{"compound": "ordered In0.5Ga0.5S", "space_group": "#187", "system": "under biaxial strain of +3% in the (0001) plane", "method": "r2SCAN+rVV10", "remark": "without LO-TO splitting", "maximum zone-center phonon frequency (no LO-TO splitting) [1/cm]": 321}
{"compound": "ordered Sn0.5Ge0.5Te", "space_group": "#31", "system": "under biaxial strain of -0.75% in the (010) plane", "method": "r²SCAN", "theoretical VBM–CBM gap [eV]": 0.23}
{"compound": "BaZrO2Cl2", "space_group": "#99", "method": "PBE", "theoretical Eg (direct) [eV]": 1.768}
{"compound": "B3NP2", "space_group": "#156", "system": "[11-20] axis strained uniaxially by +1.5%", "method": "PET-OMAD-S (machine-learned potential)", "V/N [Å3/atom]": 9.8}